Q: What does PET-OMAD-S (machine-learned potential) give for ordered Cu$_{2}$Al$_{0.5}$Ga$_{0.5}$S$_{3}$ (Cm, no. 8) (+2.4% biaxial strain parallel to (001)) (remark: without LO-TO splitting)?
A: The highest Γ-point phonon frequency is 416 cm-1.